Calculated properties

HSE06 hybrid DFT predicts that Co5Ga4Al (space group P4/mmm) (+1.5% uniaxial strain along [110]) has a calculated band gap of 0.00 eV. OFR2 predicts that NbMo3Se7Te (space group P3m1) (remark: doubtful: it includes the strain energy of another functional's geometry) has a ΔEf of -0.72 eV/atom. PET-OMAD-S (machine-learned potential) predicts that Y4IrTe3 (space group I4/mmm) has a maximum zone-centre vibrational frequency of the computational cell of 200.8 cm-1 and an energy relative to the Cmmm ordering of 148.9 meV atom⁻¹. HSE06 hybrid DFT predicts that silver aluminum diselenide (space group Ama2) (cell parameters taken from AgGaSe2) has a calculated band gap of 0.54 eV. In experiments on unstrained AgAlSe2 (chalcopyrite, I-42d), the band gap is 2.55 eV. PET-OMat-S (machine-learned potential) predicts that WTi2Mo2C5 (space group R3m) ((0001) biaxial strain, ε = -3.6%) has a mean atomic volume of 9.9 Å3/atom. N12-SX predicts that MgBeZn2O4 (space group I-42m) has a calculated band gap of 4.12 eV. MACE-MPA-0 (machine-learned potential) gives Fe2Te3 (space group R-3) (remark: without LO-TO splitting) a maximum zone-center phonon frequency (no LO-TO splitting) of 202 cm-1. r2SCAN meta-GGA gives Ca2MnN3 (space group P-1) a net spin moment of 0.00 μB per atom. PET-OMat-S (machine-learned potential) predicts that HfCo5 (space group F-43m) has a bulk modulus K of 165 GPa. r2SCAN meta-GGA gives LaFBr2 (space group R3m) a calculated band gap of 4.25 eV. PET-OMat-S (machine-learned potential) predicts that TaNbAs2 (space group Imm2) (-1.2% biaxial strain in the (001) plane) has a mean atomic volume of 17.5 Å3/atom. DFT (PBEsol) gives Sr2Pt3AuGa4 (space group P-4m2) (+2% biaxial strain in the (001) plane) a mean atomic volume of 20.2 Å3/atom.